Computed values

With PET-OMat-S+D3(BJ) (machine-learned potential), we obtain for CaNbVO₆ (space group #8) (remark: doubtful: the cell and its end members may not have kept one structure) a mixing enthalpy with respect to C2/m CaV₂O₆ and C2/m CaNb₂O₆ of 3.141 meV per atom.